First-principles data

Formula; Symmetry; Case; Functional; Result
In3Ga3P5As; Pm, monoclinic; neutral phosphorus vacancy (site 3 of 5), 24-atom cell; r2SCAN; "mean outward shift of the defect site's first shell of neighbours -0.079 Å; largest shift of a host atom 0.626 Å"
K3Ta2FeO9; P-3m1, trigonal; neutral tantalum vacancy, 30-atom cell; r²SCAN+rVV10; "net spin moment of the cell 11 μB; largest spin moment on one atom 2.232 μB"